(001)-oriented NaCl-type cesium iodide surface, thickness t = 3.8 Å / HSE06 hybrid DFT / conduction band minimum below the vacuum level: 1.29 eV [expt.: CsI (Pm-3m): electron affinity 0.1 eV]
(11-20)-oriented ZnCaO$_{2}$ surface (space group R-3m, No. 166), thickness t = 6.4 Å / r2SCAN meta-GGA / conduction band minimum below the vacuum level: 2.27 eV
(11-20)-oriented LaRbCl$_{4}$ surface (space group R-3m, No. 166), thickness t = 5.1 Å / DFT (PBE) / conduction band minimum below the vacuum level: 2.61 eV
(001)-oriented rutile germanium dioxide surface, thickness t = 4.3 Å / DFT (PBE) / conduction band minimum below the vacuum level: 6.23 eV